First-principles data

PBEsol on HSE06 geometries run on wurtzite gallium mononitride (P6₃mc, No. 186), (V_Ga–Ge_Ga) defect complex, charge +1, spin 3/2, about C1 symmetry, nucleus: Ga with 4 N at 1.93 to 1.94 Å, 1.94 Å from the atom with the most spin (remark: the ground state is unsure; the isotropic part lacks core polarization) finished: Fermi contact term for ⁶⁹Ga = -29.3 MHz, b(⁶⁹Ga) (axial hf term, A∥ = a + 2b) = 1.10 MHz
DD-PBE0 on HSE06 geometries run on beta-gallium sesquioxide, (V_Ga–Ge_Ga) defect complex, charge 0, spin 1, on the Ga site with 4 O at a mean 1.84 Å and the Ga site with 4 O at a mean 1.84 Å, about C2h symmetry, nucleus: Ga with 6 O at 1.92 to 2.11 Å, 3.47 Å from the atom with the most spin, mean of 2 alike (remark: the isotropic part lacks core polarization) finished: Fermi contact term for ⁶⁹Ga = -0.94 MHz, b(⁶⁹Ga) (axial hf term, A∥ = a + 2b) = 0.21 MHz